CGe$_2$Pb$_2$Si$_3$ in C2, no. 5; HSE06 hybrid DFT; energy of mixing from CGe2Si5 and CGe2Pb5 in the I-42m structure 89.65 meV/atom